Computed values

crystal  method  remark  result
C diffusion along the Σ7 (0001) twist grain boundary in hcp Ru  PBEsol  the same calculation in r2SCAN missed its lab check  C_i migration barrier, [31̄2̄0] direction 2.04 eV; C_i migration barrier, [1̄54̄0] direction 2.04 eV
diffusion of C along the fcc Ir Σ5 (210)[001] symmetric tilt GB  PBEsol  the same calculation in r2SCAN missed its lab check  C_i migration barrier, [001] direction 1.04 eV; C_i migration barrier, [12̄0] direction 1.46 eV